| compound | space group | system | method | remark | result |
|---|---|---|---|---|---|
| tantalum vacancy defect in the amorphous phase of Ru37Ta37N26 | - | avg. over sites | PBEsol on r²SCAN geometries | not checked against measurements; a learned potential made the glass; only 2 sites gave a value; sites were chosen for an easy hop of the host's atom | E_vac^f (reference: elemental bulk Ta) 2.72 eV |
| PH3 adsorbed on the hydroxylated (010) surface of β-Ga2O3 bearing 5.8 terminal OH/nm² and 5.8 bridging OH/nm² | - | 0.73 intact molecules per nm² | r²SCAN+rVV10 | - | shortest bond length between an P atom of the adsorbate and an Ga atom of the surface 2.83 angstrom; maximum change in P–H bond length upon adsorption -0.008 angstrom |
| isolated neutral V–Zn diatomic system | - | lowest electronic state found, positive when Zn carries the partial positive charge | scalar-relativistic r²SCAN | - | μ at 1.2 Å separation -1.17 D; μ at 1.3 Å separation -1.52 D; μ at 1.4 Å separation -1.94 D; μ at 1.5 Å separation -2.20 D; μ at 1.6 Å separation -2.17 D; μ at 1.8 Å separation -1.51 D |
| pristine NiAl(110) | - | Si atom (bonded to 3 H, and to 2 Ni of the surface) of intact adsorbed SiH3, coverage 1.08 × 10¹⁴ cm⁻² | r²SCAN ΔSCF on r²SCAN+rVV10 geometries | not checked against measurements | work-function-corrected Si 2p3/2 binding energy shift vs. Si with 4 bonded H neighbours in SiH4 vapour (Φ of the adsorbate-free surface added) -2.60 eV; initial-state Si 2p3/2 CLS vs Si bonded to 4 H in SiH4(g), after adding Φ of the adsorbate-free surface 0.97 eV; screening contribution to the Si 2p3/2 binding energy shift with respect to Si bound to 4 H in gaseous SiH4, with the work function of the adsorbate-free surface added -3.57 eV |
| wurtzite-structure GaN with 4.17% of its cation sites occupied by B | - | (0001)-oriented film at -2% biaxial strain, single Ga46B2N48 special quasirandom structure | DFT-r2SCAN | not checked against measurements | static dielectric tensor component ε_11 = ε_22 at constant strain (3 ∥ c) 9.18; ε_33^S (static) 10.55 |
| I⁺ fragment ion production via e⁻ + CF2I → CF2 + I⁺ + 2e⁻ in the gas phase | - | - | r²SCAN-D4//ωB97X-D3(BJ) | not checked against measurements | 0 K thermochemical threshold energy 11.56 eV |
| first transition state in the aqueous cleavage of the Si-N bond of Si(SiH3)(NH2)2-NHSiH3 (a cluster model of silicon-rich nitride) by HF with H3O⁺ | - | 3 further explicit waters, etchant at 1 mol/L, its parts already together, associative path; at this point: Si-F forms | ωB97M-V/SMD//B3LYP-D4 | - | Si(central)–N(leaving) Wiberg index 0.84; IAO atomic charge at the Si centre 1.33 e; IAO charge on the leaving N -1.18 e; Wiberg index of the developing Si···F bond 0.16 |
| gaseous 1,2,4-triazole | - | N atom (bonded to H, C and N), molecule in vacuo | HSE06 ΔSCF on r²SCAN+rVV10 geometries | - | vacuum-referenced N 1s core-level binding energy calibrated against one experimental peak 407.68 eV; N 1s CLS relative to N coordinated to 3 H in an isolated NH3 molecule 2.16 eV |
| Co | P63/mmc | randomly placed Si atoms on Co sites, 6.2 per 100 lattice sites, begun with parallel moments, atoms at rest, averaged over directions | LDA + Kubo-Greenwood on PBEsol geometries | not checked against measurements; the extrapolation to zero broadening is over 20% unsure | spin-up residual resistivity (spin parallel to the initial moments) 28 μΩ·cm; spin-resolved residual resistivity for spin opposite to the starting magnetization 130 μΩ·cm |
| amorphous In-Ga-O with In:Ga = 1:5 | - | Ga atom (neighbours O at 1.81, 1.86, 1.87 and 1.89 Å; nearest metal Ga at 2.89 Å; 4.01 Å from the defect) at an O vacancy (charge +1; the missing O was bonded to 3 Ga; nearest metals Ga at 1.2 Å, Ga at 1.8 Å, Ga at 3.3 Å, Ga at 3.6 Å and Ga at 3.6 Å) | LAK on r²SCAN geometries | a learned potential made the glass; this form is never the stable one in HSE06 | s-orbital spin population in the atom's PAW sphere 0.020 electrons; p-projected spin density integrated over the atomic PAW sphere 0.018 electrons; spin-up minus spin-down d occupation in the atom's PAW sphere 0.001 electrons |
| diamond-cubic germanium | Fd-3m, no. 227 | Zn at an interstitial site, at the measured lattice, charge +2, atom: Ge with 4 Ge at 2.47 to 2.52 Å and 1 Zn at 2.56 Å, 2.6 Å from the defect | DFT-r2SCAN | - | ground-state Bader charge of Ge -0.11 e; Bader charge difference Δq of Ge (defective minus pristine crystal) -0.11 e |
| bismuth atom replacing tungsten in a free-standing 2H-WSe2 monolayer | - | - | r²SCAN+rVV10+SOC | such values missed their lab check | E(−1/−2) - E_VBM 1.72 eV; E_CBM - E(−1/−2) -0.30 eV; Fermi-level position of the -1/-2 charge-state transition, with the vacuum level as zero -3.37 eV |